Simulation summary

* wurtzite InN (P63mc, #186), F_N defect, defects of charge +2 at 1×10²⁰ cm⁻³, no scattering by free electrons or holes, mean over crystal directions: PBEsol (partly with r2SCAN force constants) + T-matrix and Boltzmann transport (remark: the same calculation in r2SCAN missed its lab check on dopants that give free carriers; the defect's scattering is probably a little low; the host's gap nearly or wholly closes in this functional) decrease in the lattice contribution to the thermal conductivity at room temperature 53 %, extra thermal resistivity at room temperature 10 m K/kW
* 3C-SiC (F4̄3m), manganese substitutional on carbon, defect charge +1, 2S = 2, off-center Mn (vacancy-interstitial-like geometry), n_def = 1×10²⁰ cm⁻³, phonon-carrier scattering not included: HSE06 (partly with r2SCAN force constants) + T-matrix and Boltzmann transport (remark: the same calculation in r2SCAN missed its lab check on dopants that give free carriers; the defect's scattering is probably a little low; leaves out scattering by the defect's spin or reorientation; may not be converged in the phonon mesh; from a small supercell, whose images affect the defect strongly) decrease in the lattice contribution to the thermal conductivity at room temperature 65 %, extra thermal resistivity at room temperature 3.4 m K/kW
* monoclinic HfO2 (P21/c), C on Hf's site, neutral, C relaxed off the site, like an interstitial beside a vacancy, 1e20 defects/cm³, averaged over directions: PBEsol (partly with r2SCAN force constants) + T-matrix and Boltzmann transport (remark: the same calculation in r2SCAN missed its lab check; the host's anharmonic force constants fit less well than usual) decrease in the lattice contribution to the thermal conductivity at room temperature 28 %, extra thermal resistivity at room temperature 30 m K/kW
* zinc-blende AlAs, B_Al defect, neutral, defect concentration 1 × 10²⁰ cm⁻³: HSE06 (partly with r2SCAN force constants) + T-matrix and Boltzmann transport (remark: the same calculation in r2SCAN missed its lab check) decrease in the lattice contribution to the thermal conductivity at room temperature 44 %, extra thermal resistivity at room temperature 7.9 m K/kW
* wurtzite GaN (P63mc, #186), Be_Ga defect, defects of charge -1 at 1×10²⁰ cm⁻³, no scattering by free electrons or holes, mean over crystal directions: PBEsol (partly with r2SCAN force constants) + T-matrix and Boltzmann transport (remark: the same calculation in r2SCAN missed its lab check on dopants that give free carriers; the defect's scattering is probably a little low) decrease in the lattice contribution to the thermal conductivity at room temperature 33 %, extra thermal resistivity at room temperature 2.2 m K/kW
* α-Al2O3 (R-3c, #167), C_O defect, charge state -1, 1 unpaired electron, free-carrier scattering neglected, defect concentration 1×10²⁰ cm⁻³, directionally averaged: HSE06 (partly with r2SCAN force constants) + T-matrix and Boltzmann transport (remark: the same calculation in r2SCAN missed its lab check on dopants that give free carriers; the defect's scattering is probably a little low; leaves out scattering by the defect's spin or reorientation) decrease in the lattice contribution to the thermal conductivity at room temperature 6.7 %, extra thermal resistivity at room temperature 1.9 m K/kW
* diamond-cubic Ge (Fd-3m), As on Ge's site, charge +1, no free-carrier scattering, 1e20 defects/cm³: HSE06 (partly with r2SCAN force constants) + T-matrix and Boltzmann transport (remark: the same calculation in r2SCAN missed its lab check on dopants that give free carriers) decrease in the lattice contribution to the thermal conductivity at room temperature 4.0 %, extra thermal resistivity at room temperature 0.63 m K/kW
* zinc-blende GaP (F-43m, #216), vanadium replacing gallium, charge state 0, 2 unpaired spins, defect concentration 1e20 cm⁻³: PBEsol (partly with r2SCAN force constants) + T-matrix and Boltzmann transport (remark: the same calculation in r2SCAN missed its lab check; leaves out scattering by the defect's spin or reorientation; from a small supercell, whose images affect the defect strongly) decrease in the lattice contribution to the thermal conductivity at room temperature 41 %, extra thermal resistivity at room temperature 7.2 m K/kW
* rock-salt MgO, Br_O defect, q = +1, defect density 1×10²⁰ cm⁻³, without phonon-carrier scattering: r2SCAN + T-matrix and Boltzmann transport (remark: this method missed its lab check on dopants that give free carriers; the defect's scattering is probably a little low) decrease in the lattice contribution to the thermal conductivity at room temperature 30 %, extra thermal resistivity at room temperature 7.9 m K/kW
* zinc-blende GaAs (F-43m, #216), Ba_Ga defect, charge state -1, off-center Ba, free-carrier scattering neglected, defect concentration 1×10²⁰ cm⁻³: HSE06 (partly with r2SCAN force constants) + T-matrix and Boltzmann transport (remark: the same calculation in r2SCAN missed its lab check on dopants that give free carriers; the defect's scattering is probably a little low; from a small supercell, whose images affect the defect strongly; rough, as an atom is too loosely held to be harmonic) decrease in the lattice contribution to the thermal conductivity at room temperature 67 %, extra thermal resistivity at room temperature 45 m K/kW
* cubic BN (F-43m, #216), O_N defect, q = +1, defect density 1×10²⁰ cm⁻³, without phonon-carrier scattering: HSE06 (partly with r2SCAN force constants) + T-matrix and Boltzmann transport (remark: the same calculation in r2SCAN missed its lab check on dopants that give free carriers; the defect's scattering is probably a little low) decrease in the lattice contribution to the thermal conductivity at room temperature 19 %, extra thermal resistivity at room temperature 0.27 m K/kW
* c-BAs, B vacancy, q = -3, defect density 1×10²⁰ cm⁻³, without phonon-carrier scattering: HSE06 (partly with r2SCAN force constants) + T-matrix and Boltzmann transport (remark: the same calculation in r2SCAN missed its lab check on dopants that give free carriers; from a small supercell, whose images affect the defect strongly; a lower structure may have been missed; this charge state may not be the stable one) decrease in the lattice contribution to the thermal conductivity at room temperature 93 %, extra thermal resistivity at room temperature 7.7 m K/kW
* β-Si3N4, O_i defect, defects of charge -2 at 1×10²⁰ cm⁻³, no scattering by free electrons or holes, mean over crystal directions: HSE06 (partly with r2SCAN force constants) + T-matrix and Boltzmann transport (remark: the same calculation in r2SCAN missed its lab check on dopants that give free carriers; the defect's scattering is probably a little low; this method makes the pure crystal's conductivity far too high; a defect's relative effect may be much too large) decrease in the lattice contribution to the thermal conductivity at room temperature 45 %
* zinc-blende InAs, Ge_In defect, q = +1, defect density 1×10²⁰ cm⁻³, without phonon-carrier scattering: HSE06 (partly with r2SCAN force constants) + T-matrix and Boltzmann transport (remark: the same calculation in r2SCAN missed its lab check on dopants that give free carriers; the defect's scattering is probably a little low) decrease in the lattice contribution to the thermal conductivity at room temperature 21 %, extra thermal resistivity at room temperature 9.7 m K/kW
* zinc-blende Ge0.5Si0.5, Ta_Ge defect, modeled as ordered, net defect charge -1 e, 2S = 2, defects at 1 × 10²⁶ m⁻³, scattering by free carriers omitted: PBEsol (partly with r2SCAN force constants) + T-matrix and Boltzmann transport (remark: the same calculation in r2SCAN missed its lab check on dopants that give free carriers; leaves out scattering by the defect's spin or reorientation; from a small supercell, whose images affect the defect strongly; the real, disordered material conducts heat much less well) decrease in the lattice contribution to the thermal conductivity at room temperature 68 %, extra thermal resistivity at room temperature 20 m K/kW
* corundum-type Ga2O3, Fe_Ga defect, 1×10^20 uncharged defects per cm³, each with 5 unpaired electrons, mean over directions: r2SCAN + T-matrix and Boltzmann transport (remark: this method missed its lab check; leaves out scattering by the defect's spin or reorientation) decrease in the lattice contribution to the thermal conductivity at room temperature 0.46 %, extra thermal resistivity at room temperature 0.29 m K/kW
* rutile SnO2 (P42/mnm, #136), Mo_Sn defect, defects of charge +2 at 1×10²⁰ cm⁻³, no scattering by free electrons or holes, mean over crystal directions: r2SCAN + T-matrix and Boltzmann transport (remark: this method missed its lab check on dopants that give free carriers; the defect's scattering is probably a little low; the change in the bonds probably reaches beyond the atoms calculated) decrease in the lattice contribution to the thermal conductivity at room temperature 28 %, extra thermal resistivity at room temperature 8.2 m K/kW
* rhombohedral GaInZnO4 (R3m, #160), Sb_Ga defect, ordered structure, neutral defects, concentration 1 × 10²⁰ cm⁻³, directionally averaged: r2SCAN + T-matrix and Boltzmann transport (remark: this method missed its lab check; the real, disordered material conducts heat much less well; probably a little high, from the phonon mesh; rough, as an atom is too loosely held to be harmonic) decrease in the lattice contribution to the thermal conductivity at room temperature 42 %, extra thermal resistivity at room temperature 30 m K/kW
* diamond cubic Si (Fd-3m), Ta on Si's site, neutral, 1 unpaired electron, 1e20 defects/cm³: r2SCAN + T-matrix and Boltzmann transport (remark: this method missed its lab check; leaves out scattering by the defect's spin or reorientation; rough, as its electronic state depends on the k-points; sensitive to a small gap between the defect's levels) decrease in the lattice contribution to the thermal conductivity at room temperature 70 %, extra thermal resistivity at room temperature 14 m K/kW
* zinc-blende InP, Pt_In defect, q = -1, defect density 1×10²⁰ cm⁻³, without phonon-carrier scattering: r2SCAN + T-matrix and Boltzmann transport (remark: this method missed its lab check on dopants that give free carriers; the defect's scattering is probably a little low; rough, as its electronic state depends on the k-points) decrease in the lattice contribution to the thermal conductivity at room temperature 70 %, extra thermal resistivity at room temperature 36 m K/kW
* cubic diamond (C), Fe_i defect, q = -2, defect density 1×10²⁰ cm⁻³, without phonon-carrier scattering: HSE06 (partly with r2SCAN force constants) + T-matrix and Boltzmann transport (remark: the same calculation in r2SCAN missed its lab check on dopants that give free carriers; from a small supercell, whose images affect the defect strongly) decrease in the lattice contribution to the thermal conductivity at room temperature 82 %, extra thermal resistivity at room temperature 1.8 m K/kW
* c-In2O3, H_i defect, q = +1, defect density 1×10²⁰ cm⁻³, without phonon-carrier scattering: HSE06 (partly with r2SCAN force constants) + T-matrix and Boltzmann transport (remark: the same calculation in r2SCAN missed its lab check on dopants that give free carriers; the defect's scattering is probably a little low) decrease in the lattice contribution to the thermal conductivity at room temperature 4.2 %, extra thermal resistivity at room temperature 3.5 m K/kW
* wurtzite AlN (P63mc), Bi on Al's site, neutral, 1e20 defects/cm³, averaged over directions: HSE06 (partly with r2SCAN force constants) + T-matrix and Boltzmann transport (remark: the same calculation in r2SCAN missed its lab check) decrease in the lattice contribution to the thermal conductivity at room temperature 72 %, extra thermal resistivity at room temperature 7.6 m K/kW
* zinc-blende BP (F-43m, #216), As_P defect, neutral, defect concentration 1 × 10²⁰ cm⁻³: r2SCAN + T-matrix and Boltzmann transport (remark: this method missed its lab check) decrease in the lattice contribution to the thermal conductivity at room temperature 57 %, extra thermal resistivity at room temperature 2.8 m K/kW
* wurtzite BeO (P63mc, #186), P_O defect, charge state 0, 1 unpaired electron, defect density 1e20 cm⁻³, isotropic average: r2SCAN + T-matrix and Boltzmann transport (remark: this method missed its lab check; leaves out scattering by the defect's spin or reorientation; the change in the bonds probably reaches beyond the atoms calculated) decrease in the lattice contribution to the thermal conductivity at room temperature 64 %, extra thermal resistivity at room temperature 5.0 m K/kW